harmonic transition-state theory on r2SCAN+rVV10//rev-vdW-DF2 run on AlH(CH₃)₂* → Al(CH₃)₂* + H* on Al/Ru-terminated RuAl(110) (remark: the same calculation in rev-vdW-DF2 missed its lab check on barriers; it probably has a faster way to split; the slab's lower magnetic state isn't used) finished: decadic logarithm of the forward rate coefficient in s⁻¹ at 200 °C = 10.6, decadic logarithm of the forward rate coefficient in s⁻¹ at 300 °C = 11.3, decadic logarithm of the forward rate coefficient in s⁻¹ at 400 °C = 11.8, log10 of the reverse rate constant in s⁻¹ at 300 °C, per site at unit coverages = 9.9, log10 of the reaction probability per incident gas molecule at 300 °C = 0.0
r2SCAN meta-GGA run on amorphous oxide with a metal composition of In:Ga:Zn = 1:3:6, Zn atom (bonded to 4 O at 1.94 to 2.04 Å), undefected host, quenched structure no. 5 (remark: such values missed their lab check; a learned potential made the glass; the sign means little, as η is near 1) finished: QCC C_Q for Zn-67 = -17.9 MHz, quadrupolar asymmetry parameter η_Q = 0.96
r2SCAN on HSE06 geometries run on zinc-blende GaAs [F-43m], Si on As's site next to a vacancy of As, charge +1, spin 1/2, about Cs symmetry, nucleus: Si with 4 Ga at 2.35 to 2.42 Å, part of the defect, 6.15 Å from the atom with the most spin (remark: this charge is never the stable one; the isotropic part lacks core polarization) finished: ²⁹Si isotropic hyperfine coupling constant = 1.03 MHz, anisotropic ²⁹Si hyperfine constant b (A∥ = a + 2b) = -0.26 MHz
ωB97M-V//ωB97X-D3(BJ) run on SiF₄ + SiHCl₃ → SiCl₃SiF₃ + HF (silylation, gas phase) (remark: not checked against measurements) finished: Δ‡H at 298 K (singlet PES, referenced to separated reactants) = 310.2 kJ mol⁻¹